{"compound": "tetragonal Al8 Ce1 Mn4", "space_group": "I4/mmm, No. 139", "method": "DFT-r2SCAN", "resistivity × MFP, worst axis [×10⁻¹⁶ Ω m²]": 36.0}
{"compound": "ScHfCo4", "space_group": "F-43m", "method": "DFT-r2SCAN", "3d orbital population per Sc atom (occupied states)": 2.0, "Sc 3d-band center vs. EF (occupied states) [eV]": -2.32, "5d orbital population per Hf atom (occupied states)": 3.2, "Hf 5d-band center vs. EF (occupied states) [eV]": -2.62, "3d orbital population per Co atom (occupied states)": 7.8, "Co 3d-band center vs. EF (occupied states) [eV]": -2.42}
{"compound": "C14H16CuN8O10", "space_group": "P-1", "method": "r2SCAN+rVV10", "hydrostatic pressure coefficient of the energy gap [meV/GPa]": -88.5, "computed volumetric deformation potential of the energy gap [eV]": 1.87, "computed change in the smallest direct energy gap per unit volumetric strain [eV]": 1.73, "bulk modulus −V(∂P/∂V) [GPa]": 21.1}
{"compound": "orthorhombic Au6 Bi2 Sr1", "space_group": "Immm, No. 71", "method": "DFT-r2SCAN", "average volume per atom [Å³/atom]": 24.1}
{"compound": "triclinic As2 C1 O5", "space_group": "P1, No. 1", "method": "r2SCAN+rVV10", "2p orbital population per O atom (occupied states)": 4.7, "occupied O 2p band centre relative to the VBM [eV]": -3.70}
{"compound": "rhombohedral As1 Li4 S8 Y3", "space_group": "R-3m, No. 166", "method": "DFT-r2SCAN", "average Bader charge of Li [e]": 0.91, "average Bader charge of Y [e]": 2.01, "average Bader charge of As [e]": 0.96, "average Bader charge of S [e]": -1.33}
{"compound": "tetragonal Ag4 Al1 Ca2 Ga3", "space_group": "P-4m2, No. 115", "method": "DFT-r2SCAN", "orbital-resolved DOS at EF for Ca 3d (eV⁻¹ per Ca atom)": 0.47, "orbital-resolved DOS at EF for Ag 4d (eV⁻¹ per Ag atom)": 0.079, "orbital-resolved DOS at EF for Ga 4s (eV⁻¹ per Ga atom)": 0.050, "orbital-resolved DOS at EF for Ga 4p (eV⁻¹ per Ga atom)": 0.73, "orbital-resolved DOS at EF for Al 3p (eV⁻¹ per Al atom)": 0.47}
{"compound": "rhombohedral Bi2 Pb4 Se5 Te2", "space_group": "R-3m, No. 166", "method": "r2SCAN+rVV10", "average QTAIM atomic volume of Pb [Å^3]": 25.6, "average QTAIM atomic volume of Bi [Å^3]": 26.2, "average QTAIM atomic volume of Te [Å^3]": 41.5, "average QTAIM atomic volume of Se [Å^3]": 31.9}
{"compound": "orthorhombic In1 Mg5 Sn2", "space_group": "Immm, No. 71", "method": "DFT-r2SCAN", "real permittivity ε′ at 633 nm": -19, "imaginary relative permittivity (2nk) at 633 nm": 27}
{"compound": "monoclinic Ag1 F5 Fe1", "space_group": "C2/c, No. 15", "method": "DFT-HSE06", "computed smallest direct gap [eV]": 2.85}
{"compound": "FeSn2(CN)6", "space_group": "P-3", "method": "r2SCAN+rVV10", "formation energy per atom [eV atom⁻¹]": 0.21}
{"compound": "orthorhombic Cd1 Cl5 Li1 Na2", "space_group": "Cmc21, No. 36", "method": "r2SCAN shifted to the HSE06 gap", "RI at 589 nm (along a)": 1.71, "index of refraction along b at a wavelength of 589 nm": 1.72, "c-axis refractive index at 589 nm": 1.70}